Q: What does PBE+D3(BJ) give for La2Cl3Br3 (Pm, monoclinic) (remark: doubtful: it includes the strain energy of another functional's geometry)?
A: The ΔEf is -2.49 eV atom⁻¹.

Q: What does PBEsol give for an ultrathin sheet of VSSe (P3m1, trigonal) (1 ML) (remark: doubtful)?
A: The WF is 4.93 eV.

Q: What does HSE06 give for B2CSe (R3m, rhombohedral)?
A: The calculated largest eigenvalue gap in the neighborhood of the Fermi level is 1.420 eV and the calculated HOMO-LUMO gap is 1.420 eV.

Q: What does r2SCAN+D3(BJ)-ATM give for Ga10AlInP10As2 (P1, triclinic)?
A: The calculated largest eigenvalue gap in the neighborhood of the Fermi level is 0.797 eV and the calculated HOMO-LUMO gap is 0.797 eV.

Task: estimate the HSE06@PBE result for a (10-10) slab of hexagonal ZnSe (13.8 Å slab).
Answer: calculated bandgap energy 2.64 eV
As measured, bulk ZnSe (wurtzite, P63mc) has a band gap of 2.83 eV (300 K, direct).

Task: estimate the LDA result for YAlO3 (R32, rhombohedral).
Answer: ΔEf -3.66 eV atom⁻¹
When YAlO3 (perovskite, Pnma) is measured, the formation enthalpy is -1813.4 kJ/mol, or -3.7589 eV/atom (298 K).

Q: What does LDA give for a (10-10) slab of 2H-ZnS (16.2 Å slab)?
A: The conduction band minimum below the vacuum level is 3.86 eV.
In the lab, ZnS (zincblende, F-43m) shows an electron affinity of 3.9 eV.

Task: estimate the PET-OMat-S (machine-learned potential) result for a neutral v_Sn center (next to 4 S and 2 Se) in a sheet of SnSSe (27-atom supercell, referenced to the pure elements).
Answer: formation energy 3.17 eV

Q: What does PBE give for a (10-10) slab of ZrN (P63/mmc, hexagonal) (11.1 Å slab)?
A: The specific surface energy is 2.04 J m-2.

Task: estimate the PBEsol result for a (11-20) slab of w-BN (P63mc, hexagonal) (12.8 Å slab).
Answer: ionization potential (IP) 6.74 eV

Q: What does PBE give for a (010) slab of In5GaAs6 (Cm, monoclinic) (6.5 Å slab)?
A: The specific surface energy is 0.50 J m-2.

Task: estimate the PET-OMat-S+D3(BJ) (machine-learned potential) result for a neutral v_Ag center (site 1 of 4) in Ag4ClI3 (P3m1, trigonal) (32-atom supercell, referenced to the pure elements).
Answer: formation energy 0.45 eV